First-principles data

We ran PET-OMat-S+D3(BJ) (machine-learned potential) on trigonal ZnBeSeTe (P3m1, trigonal) (-1% biaxial strain in the (0001) plane) and found that its energy relative to the unstrained structure is 2.042 meV/atom and its mean in-plane normal stress in the tension-positive convention is -1.486 GPa.

We ran PET-MAD-S 1.6 (machine-learned potential) on tetragonal ZnSr2N2 (I4/mmm, tetragonal) (+1.5% biaxial strain in the (001) plane) and found that its κl,avg (300 K) is 4.464 W/m·K, its basal-plane (⊥ c) lattice thermal conductivity at T = 300 K is 4.185 W/m·K, its c-axis lattice thermal conductivity at 300 K is 5.021 W/m·K and its isotropic average of the lattice thermal conductivity tensor at 300 K in the absence of isotopic disorder is 4.545 W/m·K.

We ran r2SCAN meta-GGA on cubic GaAlAu (F-43m, cubic) (1 + 1 superlattice) and found that its room-temperature resistivity is 7.3 uOhm cm.

When tetragonal AlScAs2 (P-4m2, tetragonal) is calculated with GGA-PBEsol, the formation energy per atom is -0.56 eV atom⁻¹.